{"compound": "MgAg₂SiS₄", "space_group": "Pmn2₁, #31", "system": "carriers: holes, per-atom: 0.1", "method": "r²SCAN", "r2SCAN superconducting transition temperature at a doping of 0.1 holes per atom [K]": 0.5, "superconducting critical temperature Tc at a hole doping of 0.1 per atom (anisotropic theory, r2SCAN) [K]": 0.6, "λ (r2SCAN, 0.1 holes/atom)": 0.44, "logarithmic average phonon frequency ω_log at 0.1 holes per atom in r2SCAN [meV]": 8.7}
{"compound": "half-Heusler RuZrTe", "system": "carriers: holes, per-atom: 0.1", "method": "r²SCAN", "r2SCAN superconducting transition temperature at a doping of 0.1 holes per atom [K]": 0.8, "superconducting critical temperature Tc at a hole doping of 0.1 per atom (anisotropic theory, r2SCAN) [K]": 0.9, "λ (r2SCAN, 0.1 holes/atom)": 0.39, "logarithmic average phonon frequency ω_log at 0.1 holes per atom in r2SCAN [meV]": 19.5}